When tetragonal ZnIn₂GeN₄ (I4̄2m) is calculated with HSE06, the computed least direct gap is 1.52 eV and the computed band gap with spin-orbit coupling is 1.52 eV.